DFT results

crystal, space group, system, functional, remark, result
scandium trialuminide, Pm3̄m, "free-standing (110) nanofilm (thickness 3.03 nm), 21 atomic layers, both faces Al-terminated, 300 K, current along [1-10]", r2SCAN, not checked against measurements, ballistic-limit G/W 17.9 G₀/nm; ballistic conductance normalised to cross-sectional area 0.457 ×10¹⁵ S/m²; ballistic conductance per unit area relative to bulk 0.799; σ/σ_bulk (same constant τ) 0.587
AlPt, P2₁3, "free-standing (100) nanofilm (thickness 1.71 nm), 14 atomic layers, both faces Al/Pt-terminated and cut 0.92 Å above the next Al/Pt layer, 300 K, current along the more conductive in-plane <100> axis", PBEsol on rescaled r2SCAN geometries, not checked against measurements, width-normalized ballistic conductance at ΔEF = -0.2 eV 5.43 G₀/nm; width-normalized ballistic conductance at ΔEF = -0.1 eV 4.51 G₀/nm; width-normalized ballistic conductance at ΔEF = +0.1 eV 5.76 G₀/nm; width-normalized ballistic conductance at ΔEF = +0.2 eV 6.21 G₀/nm
nickel disilicide, Fm3̄m, "free-standing (110) nanofilm (thickness 3.05 nm), 16 atomic layers, 300 K, current along [1-10]", PBEsol on rescaled r2SCAN geometries, not checked against measurements, ballistic-limit G/W 17.1 G₀/nm; ballistic conductance normalised to cross-sectional area 0.433 ×10¹⁵ S/m²; ballistic conductance per unit area relative to bulk 0.742; σ/σ_bulk (same constant τ) 0.656
ruthenium metal, P6₃/mmc, "free-standing (101̄0) nanofilm (thickness 3.05 nm), 26 atomic layers, both faces Ru-terminated and cut 0.78 Å above the next layer, 300 K, current along [1-210]", RPBE on rescaled r2SCAN geometries, not checked against measurements; functionals differ widely on its moments, ballistic-limit G/W 48.4 G₀/nm; ballistic conductance normalised to cross-sectional area 1.22 ×10¹⁵ S/m²; ballistic conductance per unit area relative to bulk 0.849; σ/σ_bulk (same constant τ) 0.696; relative contribution of the majority spin channel to the total ballistic conductance 50 %
cobalt disilicide, Fm3̄m, "free-standing (111) nanofilm (thickness 3.07 nm), 30 atomic layers, both faces Si-terminated and cut 0.77 Å above the next Co layer, with 8.2 O atoms/nm² adsorbed in an ordered layer on the top face, 300 K, current along [1-21]", r2SCAN, not checked against measurements, ballistic-limit G/W 28.1 G₀/nm; ballistic conductance normalised to cross-sectional area 0.709 ×10¹⁵ S/m²; ballistic conductance per unit area relative to bulk 0.873; σ/σ_bulk (same constant τ) 0.689; ballistic conductance normalised by that of the bare film for the same transport direction 0.931
nickel monoaluminide, Pm3̄m, "free-standing (100) nanofilm (thickness 0.72 nm), 5 atomic layers, both faces Al-terminated, with 6.1 Cl atoms/nm² adsorbed in an ordered layer on the top face, 300 K, current along [010]", r2SCAN, not checked against measurements, ballistic-limit G/W 7.05 G₀/nm; ballistic conductance normalised to cross-sectional area 0.763 ×10¹⁵ S/m²; ballistic conductance per unit area relative to bulk 0.773; σ/σ_bulk (same constant τ) 0.858
dimolybdenum nitride, I4₁/amd, "free-standing (100) nanofilm (thickness 0.43 nm), 2 atomic layers, 300 K, current along [001]", r2SCAN, not checked against measurements, ballistic-limit G/W 5.36 G₀/nm; ballistic conductance normalised to cross-sectional area 0.977 ×10¹⁵ S/m²; ballistic conductance per unit area relative to bulk 1.14; σ/σ_bulk (same constant τ) 0.831
Mo, Im-3m, "free-standing 0.73 nm thick (111) film, 8 atomic layers, with 5.8 N atoms/nm² adsorbed in an ordered layer on the top face, 300 K, current along [10-1]", r2SCAN, not checked against measurements, ballistic-limit G/W 3.51 G₀/nm; ballistic conductance normalised to cross-sectional area 0.373 ×10¹⁵ S/m²; ballistic conductance per unit area relative to bulk 0.324; σ/σ_bulk (same constant τ) 0.0909; ballistic conductance normalised by that of the bare film for the same transport direction 0.486